Sr3MgPtO6 [R-3c]
functional: DFT (r2SCAN)
magnitude of CQ(Mg): 5.64 MHz
highest Mg NQR frequency: 1.69 MHz
principal component of the electric field gradient at the oxygen site: 11.2 ×10²¹ V/m²
EFG asymmetry parameter η at the O site: 0.13
magnitude of CQ(O): 6.91 MHz
highest O NQR frequency: 2.06 MHz

CaB2C2 [No. 140]
functional: DFT (r2SCAN)
magnitude of CQ(B): 2.61 MHz
highest B NQR frequency: 1.31 MHz
principal component of the electric field gradient at the carbon site: 2.49 ×10²¹ V/m²
EFG asymmetry parameter η at the C site: 0.05

MgZrCu2 [No. 194]
functional: DFT (r2SCAN)
magnitude of CQ(Zr): 17.5 MHz
highest Zr NQR frequency: 5.26 MHz
principal component of the electric field gradient at the copper site: 0.83 ×10²¹ V/m²
EFG asymmetry parameter η at the Cu site: 0.00
magnitude of CQ(Cu): 4.42 MHz
highest Cu NQR frequency: 2.21 MHz

C4H14Ga2N2Se5 [No. 15]
functional: r²SCAN+rVV10
magnitude of CQ(Ga): 5.39 MHz
highest Ga NQR frequency: 2.98 MHz

ZrVSn [I4/mmm]
functional: DFT (r2SCAN)
magnitude of CQ(V): 0.653 MHz
highest V NQR frequency: 0.140 MHz
principal component of the electric field gradient at the tin site: -0.17 ×10²¹ V/m²
EFG asymmetry parameter η at the Sn site: 0.00

Y2ScZrBi4 [P2/m]
functional: r²SCAN+rVV10
magnitude of CQ(Zr): 4.41 MHz
highest Zr NQR frequency: 1.27 MHz

Na2CoF4 [No. 55]
functional: r²SCAN+U
magnitude of CQ(Co): 90.9 MHz
highest Co NQR frequency: 18.5 MHz

RbCr3S3 [P63/m]
functional: DFT (r2SCAN)
magnitude of CQ(Cr): 9.48 MHz
highest Cr NQR frequency: 5.22 MHz
principal component of the electric field gradient at the sulfur site: -2.16 ×10²¹ V/m²
EFG asymmetry parameter η at the S site: 0.23
magnitude of CQ(S): 3.63 MHz
highest S NQR frequency: 1.83 MHz

Na2NbO2(AsO4) [No. 15]
functional: DFT (r2SCAN)
magnitude of CQ(As): 52.9 MHz
highest As NQR frequency: 27.5 MHz

Ti3Pd2Al [No. 65]
functional: DFT (r2SCAN)
magnitude of CQ(Al): 5.93 MHz
highest Al NQR frequency: 1.78 MHz

MnNiRhPt [No. 47]
functional: DFT (r2SCAN)
magnitude of CQ(Ni): 5.13 MHz
highest Ni NQR frequency: 2.74 MHz
principal component of the electric field gradient at the rhodium site: -3.13 ×10²¹ V/m²
EFG asymmetry parameter η at the Rh site: 0.37

SrIn2As2 [No. 194]
functional: r²SCAN+rVV10
magnitude of CQ(In): 195 MHz
highest In NQR frequency: 32.6 MHz
principal component of the electric field gradient at the arsenic site: -6.70 ×10²¹ V/m²
EFG asymmetry parameter η at the As site: 0.00
magnitude of CQ(As): 50.4 MHz
highest As NQR frequency: 25.2 MHz

SrHfS3 [No. 161]
functional: DFT (r2SCAN)
magnitude of CQ(Hf): 236 MHz
highest Hf NQR frequency: 50.6 MHz
principal component of the electric field gradient at the sulfur site: 2.40 ×10²¹ V/m²
EFG asymmetry parameter η at the S site: 0.80
magnitude of CQ(S): 4.03 MHz
highest S NQR frequency: 2.22 MHz

LaCuAl3 [I-4m2]
functional: DFT (r2SCAN)
magnitude of CQ(Cu): 13.9 MHz
highest Cu NQR frequency: 6.94 MHz

LaCeO2Te [I4mm]
functional: DFT (r2SCAN)
magnitude of CQ(O): 0.335 MHz
highest O NQR frequency: 0.091 MHz
principal component of the electric field gradient at the tellurium site: -0.54 ×10²¹ V/m²
EFG asymmetry parameter η at the Te site: 0.51

SrLaPt2As2 [No. 164]
functional: DFT (r2SCAN)
magnitude of CQ(La): 9.58 MHz
highest La NQR frequency: 2.05 MHz
principal component of the electric field gradient at the arsenic site: -13.8 ×10²¹ V/m²
EFG asymmetry parameter η at the As site: 0.00
magnitude of CQ(As): 104 MHz
highest As NQR frequency: 52.0 MHz